Computed values

Sc3RhAu2 (space group P4/mmm)
functional: PBEsol
VRH shear modulus G: 36.44 GPa
VRH Young's modulus: 99.79 GPa
elastic stiffness c11: 151.6 GPa
elastic stiffness c12: 119.2 GPa
elastic stiffness c13: 106.9 GPa
elastic stiffness c33: 176.8 GPa